* ordered InP0.5As0.5 (Cm, no. 8), Mg incorporated on the In sublattice (site 1 of 8), site fraction 1/16: DFT-r2SCAN substitution energy 0.22 eV